Calculated properties

Formula	Space group	System	Theory	Remark	Result
excess fluorine atom in a-Ta36Si14N50	-	one simulation box, in the deepest energy well, surrounded by Ta at 2.22, 2.35, 2.40 and 2.56 Å	r2SCAN	a most stable site has a host atom moved to another place, and a lower one may have been missed; a learned potential made the glass	F vibrational frequency (frozen host, lowest of three modes) 223 cm^-1; vibrational wavenumber of F in the frozen host (intermediate of three modes) 255 cm^-1; vibrational frequency ν_max of F (highest of 3 modes, fixed host) 347 cm^-1
GaN	-	calcium replacing gallium paired with scandium replacing gallium, charge 0, spin 1/2, about C1 symmetry, nucleus: Ga with 4 N at 1.93 to 1.95 Å, 3.36 Å from the atom with the most spin	r2SCAN on HSE06 geometries	-	⁶⁹Ga quadrupole coupling constant -3.47 MHz; net spin within the atom's Voronoi cell -0.002 electrons
hydroxylated monoclinic ZrO2(001), with 7.5 bridging OH per nm²	-	C atom (in C6H17HfN2O; bonded to 3 H and N; one of 2 alike) of the adsorbed product of the step O-Hf(NEtMe)3* + H2O → O-Hf(NEtMe)2(OH)* + HNEtMe (earlier: Hf(NEtMe)4 binds at O-H and loses NEtMe as HNEtMe), coverage 0.93 per nm²	PBEsol ΔSCF on r2SCAN+rVV10 geometries	its lab check passed, but had no case like this; the product may have lower forms	C 1s binding energy (referenced to the vacuum level of the adsorbate-free surface, calibrated to one measured line) 290.13 eV
hydroxylated w-ZnO(0001) with a bridging OH coverage of 5.6 nm⁻²	-	C atom (in C4H12InN2; bonded to 3 H and N; C-N 1.46 Å; one of 2 alike) of the adsorbed product of the step O-H* + In(NMe2)3 → O-In(NMe2)2* + HNMe2, coverage = 0.92/nm2	r2SCAN ΔSCF on r2SCAN+rVV10 geometries	not checked against measurements; the slab has an unscreened polarization field; the product may have lower forms	core-level C 1s binding-energy shift (relative to C bonded to 3 H and N in gaseous In(NMe2)3) -2.19 eV; initial-state part of the C 1s shift (relative to C bonded to 3 H and N in gaseous In(NMe2)3) -0.91 eV; final-state (screening) part of the C 1s shift (relative to C bonded to 3 H and N in gaseous In(NMe2)3) -1.28 eV
Ta2AlC	P63/mmc	Zr migration by the vacancy mechanism, starting from Zr on Al's site and a vacancy of Al, whose lowest pair has Zr moved to Ta's site	r2SCAN	not checked against measurements; the host rearranges differently round the pair and the lone vacancy	Eb(solute–vacancy), with Eb > 0 for attraction 0.22 eV
α-cristobalite SiO2(101) with 4.9 single silanols per nm²	-	band of the Si-O stretch of O bonded to Al and Si (mixed with the Al-O stretch of O bonded to Al and Si; one mode per cell) at the reacting site before the step Al-O-H* + HfCl4 → Al-O-HfCl3* + HCl (earlier: AlMe3 monomer binds at O-H and loses Me as CH4, then H2O replaces the grafted group's Me with OH, releasing CH4 (twice)), 1.6 nm² cell	PBEsol	such values missed their lab check in r2SCAN+rVV10	wave number (harmonic) 1096 cm^-1
a-In-Ga-O (cation ratio In:Ga = 1:5)	-	Ga atom (with a share of the trapped electrons; neighbours O at 1.91, 1.91 and 1.94 Å; nearest metal Ga at 2.49 Å; 2.48 Å from the defect) at an O vacancy holding one H (charge -1; as H on metal; the missing O was bonded to 3 Ga; nearest metals Ga at 1.6 Å, Ga at 1.8 Å, Ga at 2.5 Å, Ga at 3.4 Å and Ga at 3.6 Å)	r2SCAN	such values missed their lab check; a learned potential made the glass; metals trap two of the electrons, and in HSE06 such forms are almost never as stable as charge +1	nuclear quadrupole coupling constant C_Q of ⁷¹Ga -22.0 MHz; ηQ 0.75
rutile GeO2	-	nitrogen replacing oxygen paired with nitrogen replacing oxygen, charge +1, spin 1/2, about C1 symmetry, nucleus: Ge with 4 O at 1.78 to 1.91 Å and 2 N at 1.92 Å, 1.92 Å from the atom with the most spin	PBEsol on HSE06 geometries	this charge is never the stable one	⁷³Ge NQCC (eQV_zz/h) -28.2 MHz; net spin within the atom's Voronoi cell 0.006 electrons
a-Ga-Zn-O (cation ratio Ga:Zn = 5:1)	-	H atom (neighbours Ga at 1.62 Å (which has 4 O), Ga at 1.80 Å (3 O); nearest O at 2.52 and 2.63 Å) at an O vacancy holding one H (charge 0; as H on metal; the missing O was bonded to 3 Ga and 1 Zn; nearest metals Ga at 1.6 Å, Ga at 1.9 Å, Ga at 2.0 Å, Zn at 2.6 Å and Ga at 3.5 Å)	LAK on r2SCAN geometries	not checked against measurements; a learned potential made the glass; this form is never the stable one in HSE06	isotropic ¹H HFCC 113 MHz; principal value of A(¹H) with the smallest magnitude 104 MHz; principal ¹H hyperfine coupling constant of intermediate magnitude 107 MHz; principal value of A(¹H) with the largest magnitude 128 MHz
Si	-	zinc substitutional paired with interstitial chromium, charge +1, spin 3/2, about C3v symmetry, nucleus: Si with 4 Si at 2.34 to 2.35 Å, 4.9 Å from the atom with the most spin, mean of 3 alike	PBEsol on HSE06 geometries	may be spin-contaminated; the isotropic part lacks core polarization	²⁹Si Fermi contact term -7.71 MHz; ²⁹Si anisotropic HFCC A_aniso (A∥ = A_iso + 2A_aniso) -0.76 MHz
amorphous Si3N4 with 4.3 NH2 and 4.3 NH per nm²	-	etch step (*N)SiF3 + HF(g) + H2O(g) → *NH + H2O(g) + SiF4(g) (HF breaking the last Si-N back bond, with H2O as the proton's relay; once the site has reacted with 2 HF), at the Si that starts bonded to F at 1.57, F at 1.58, F at 1.59 and N at 1.68 Å, whose 1.68 Å bond breaks, 1.16 nm² cell	r2SCAN+rVV10	its edge-sharing tetrahedra may be unusually reactive; one patch of a glass that a learned potential made; one site of one small amorphous model; the reference surface relaxed to a lower form; the surface is metastable, as it has a lower form	computed Eg (thin slab with surface states, after the step, any gaseous product desorbed) 4.03 eV
hexagonal La2O3 with a bare (0001) surface	-	N atom (bonded to 2 C and Hf, and to La of the surface; one of 3 alike) of intact adsorbed HfCp(NMe2)3, coverage = 0.83/nm2	r2SCAN on r2SCAN+rVV10 geometries	-	ground-state Bader charge of N -1.27 e
vapor-phase NH3 addition to CrO2Cl2 producing Cr(NH2O)(OH)Cl2	-	-	ωB97X-D3(BJ)	-	Cr Hirshfeld charge (product) 0.60 e; N Hirshfeld charge (product) -0.09 e
GaF3(01-12) at its fivefold site	-	reaction Ga(CH3CN)* + 3 F* → Ga vacancy + GaF3(CH3CN)(g) at a top Ga atom (originally bonded to 5 F), 2.01 nm^2 surface supercell	rev-vdW-DF2//r2SCAN+rVV10	not checked against measurements	etch product desorption energy 4.29 eV
bare AlN(10-10)	-	surface Al atom (bonded to 3 N, and to Cl of the adsorbate; level with the adsorbate-free surface's top heavy atom; Al-N 1.88 to 1.94 Å, Al-adsorbate Cl 2.33 Å; one of 2 alike) beside the adsorbed product of the step TiCl4 → TiCl3* + Cl*, coverage 1.08 per nm²	r2SCAN on r2SCAN+rVV10 geometries	the product may have lower forms	ground-state Bader charge of Al 2.40 e; atoms-in-molecules (AIM) charge on Al with the core vacancy present and its charge counted 2.56 e; range of initial-state Al 2p3/2 core-level shifts among like atoms (max − min) 0.16 eV
α-AlF3(01-12) at the hexacoordinated surface site	-	reaction Al(CF3COO)2* + F* + CF3COOH(g) → Al(CF3COO)3* + HF(g) at a top Al atom (originally bonded to 6 F), 1.92 nm^2 surface supercell	rev-vdW-DF2//r2SCAN+rVV10	not checked against measurements; a state may be metastable	reaction energy of the ligand's uptake 0.97 eV